Computed values

PET-MAD-S 1.6 (machine-learned potential) run on Ge2Sn5C [Amm2] finished: highest zone-centre vibration of the computed cell = 630.2 cm⁻¹
PET-OMAD-S (machine-learned potential) run on KTlInTaSe4 [I222] finished: highest zone-centre vibration of the computed cell = 274.9 cm⁻¹
r2SCAN run on Hg2SnGeAs3P [P1] finished: highest zone-centre vibration of the computed cell = 336.7 cm⁻¹, energy of mixing from Hg2SnGeP4 and Hg2SnGeAs4 in the I-4 structure = 1.888 meV/atom
PBEsol+D3(BJ)-ATM run on CsTaF3 [Pm-3m] (remark: doubtful: the cells may be in different spin or electronic states, so their differences needn't come from the stated change) finished: highest zone-centre vibration of the computed cell = 437.9 cm⁻¹